Computed values

When MnAu₅ [#189] is calculated with r²SCAN, the abs(m_spin) on Mn (SOC) is 4.35 μ_B.
We ran r²SCAN on Ra₂ScPuO₆ [#225] and found that its abs(m_spin) on Pu (SOC) is 2.54 μ_B.
When KTl2UBr8 [P2/m] is calculated with r2SCAN+rVV10, the abs(m_spin) on U (SOC) is 1.11 μ_B.
We ran r2SCAN+U on Rb5Np2Cl12 [P-1] and found that its abs(m_spin) on Np (SOC) is 3.16 μ_B and its net spin magnetic moment including spin–orbit interaction is 6.74 μB per formula unit.
When K2BaUF8 [I-4m2] is calculated with r2SCAN+U, the abs(m_spin) on U (SOC) is 1.61 μ_B and the net spin magnetic moment including spin–orbit interaction is 1.90 μB per formula unit.
We ran r²SCAN on Tl₃Pu₂VS₆ [#12] and found that its abs(m_spin) on Pu (SOC) is 4.45 μ_B, its abs(m_spin) on V (SOC) is 2.08 μ_B and its net spin magnetic moment including spin–orbit interaction is 11.69 μB per formula unit.
When Rb3Ba2PuO6 [C2/m] is calculated with r²SCAN, the abs(m_spin) on Pu (SOC) is 2.60 μ_B.
We ran r²SCAN on CmCd₃P₃ [#194] and found that its absolute local spin moment on curium including SOC is 6.55 μ_B.